Compound & System & Functional & Remark & Result \\
\hline
TiO$_{2}$ (anatase) (001) surface, clean before treatment, with O loss of 10.9 atoms/nm² compensated by 2 F per lost O & removal of one surface atom as TiF4(g), periodic surface cell, 1.28 nm² in area & r2SCAN+rVV10 & not checked against measurements; a rebuilt layer, which a real surface needn't reach; an upper bound; the starting surface has a lower form & E$_{rem}$, lowest value among the sites found, any ligands sourced from the surface 1.35 eV \\
hydroxylated ($\bar{1}$11) facet of m-HfO$_{2}$ bearing 2.3 terminal and 2.3 bridging OH groups plus 2.3 adsorbed H$_{2}$O per nm² & surface Hf atom (bonded to 6 O, and to O of the adsorbate; 2.0 Å below the adsorbate-free surface's top heavy atom) beside intact adsorbed EtOH, adsorbed at a surface density of 0.76 × 10¹⁴ per cm² & PBEsol ΔSCF on r2SCAN+rVV10 geometries & its lab check passed, but had no case like this; its calibration, in a metal, may not carry over; less sure for a transition metal in a compound & Hf 4f7/2 core-level binding energy (CLBE, from the surface's pre-adsorption vacuum level, aligned to one measured peak) 20.74 eV \\
oxidative attack of peracetic acid on the Ge–Si bond of Ge(OH)$_{2}$F–SiH$_{3}$ (a cluster mimicking SiGe) in aqueous medium & 3 extra explicit H2O, [etchant] = 1 M, multistep oxidation pathway & PBE0-D3(BJ)/SMD//B3LYP-D4 & this method missed its lab check & ΔG of the first intermediate (adduct) vs. separated reactants at 25 °C 37.8 kJ/mol; Gibbs energy of the second transition state relative to the separated reactants (Si-O forms and Ge-O breaks, 25 °C) 60.1 kJ/mol; relative free energy of the second intermediate (reference: separated reactants), bond not yet broken, 25 °C 54.8 kJ/mol; Gibbs energy of the third transition state relative to the separated reactants (Ge-O forms, Ge-Si breaks, O-O breaks and H transfer, 25 °C) 57.9 kJ/mol \\
amorphous In-Zn oxide (In:Zn = 1:5) & O atom (bonded to 2 In and 2 Zn at 1.95 to 2.49 Å), defect-free, quenched sample 6 & r²SCAN & such values missed their lab check; a learned potential made the glass; the sign means little, as η is near 1 & oxygen-17 quadrupolar coupling C_Q 1.90 MHz; asymmetry parameter of the nuclear quadrupole interaction 0.93 \\